Calculated properties

Sr2Pt4NiGe3 (P-4m2), neutral Sr interstitial, 30-atom cell, from the pure elements by MACE-MPA-0 (machine-learned potential) → E_form 1.23 eV
Au6Sn2Bi3Sb (Amm2) by PET-OMAD-S (machine-learned potential) → ΔHf -0.01 eV per atom
Ca2CuN2 (I4/mmm), neutral Cu-on-Ca antisite, 25-atom cell by r2SCAN → mean outward NN displacement Δr around the defect -0.214 Å, largest displacement of a host atom 0.305 Å
B2Ta3 (P4/mbm), Nb_Ta defect (12-fold site), 1 in 24 by HSE06 → mean density of states in a window of roughly ±0.4 eV centred on EF 0.222 states/eV per atom
(110)-oriented thortveitite-type Ge2O7Sc2 surface, 10.3 Å film by r2SCAN+D3(BJ)-ATM (remark: doubtful: it includes the strain energy of another functional's geometry) → surface energy per unit area 1.09 J/m²
BaSiSnSrZn2 (P3m1), Zn_i^0 defect, 24-atom cell by r2SCAN+SOC → mean density of states in a window of roughly ±0.4 eV centred on EF 0.304 states/eV per atom
AgCd2InS4 (I-42m), Ti substituting for In, 1 in 5 by HSE06 → calculated gap between the highest occupied and lowest unoccupied levels 1.294 eV, total spin magnetic moment of the cell 1 μ_B, maximum local spin moment 0.836 μ_B
(010)-oriented GeSc6Te5 surface (C2/m), 18.3 Å film by HSE06 → electron work function 3.14 eV
half-Heusler RhSbTi by r2SCAN → volume per atom 19.0 Å3/atom
(001)-oriented CoNiSi surface (Pnma), 14.0 Å film by MACE-MPA-0 (machine-learned potential) → surface energy per unit area 2.29 J/m²
C3Cu2S3 (P-1) by r2SCAN → unit-cell parameter a 3.887 Å, cell parameter along the b axis 8.229 Å, c-axis length 8.317 Å
(001)-oriented GeSbY2 surface (Cmcm), 8.2 Å film by LDA (remark: doubtful: it includes the strain energy of another functional's geometry) → surface energy per unit area 1.24 J/m²